Calculated properties

With DFT-PBE, we obtain for rhombohedral LuScO3 in R-3 a total-energy difference E − E(ordered R32) of -7.186 meV/atom.